DFT results

[r2SCAN] Sc2TaNbO8 in P2, #3, uniaxial strain ∥ [001]: -1.5%: lattice constant a = 4.855 Å, lattice constant b = 5.712 Å, lattice constant c = 5.037 Å, density = 5.846 g/cm³, mean distance to the nearest neighbour = 1.946 Å, shortest distance from O to its first shell of neighbours = 1.877 Å
[PBE+D3(BJ)] Mo4S3Se4Te in Pm, #6, uniaxial strain ∥ [010]: +1%: lattice constant a = 5.615 Å, lattice constant b = 3.287 Å, lattice constant c = 12.60 Å, density = 6.592 g/cm³, mean distance to the nearest neighbour = 2.469 Å, shortest distance from Se to its first shell of neighbours = 2.522 Å
[PBEsol] perovskite strontium ferrate(IV): lattice constant a = 3.792 Å, density = 5.829 g/cm³, mean distance to the nearest neighbour = 2.053 Å [measured: a = 3.869 Å (perovskite, cubic or pseudocubic perovskite cell), density 5.488 g/cm³ (perovskite, from unit-cell volume)]
[PBE+D3(BJ)] SnZnO2 in P21/m, #11: lattice constant a = 4.807 Å, lattice constant b = 3.434 Å, lattice constant c = 7.396 Å, density = 5.961 g/cm³, mean distance to the nearest neighbour = 2.057 Å, β of the conventional cell = 99.54 °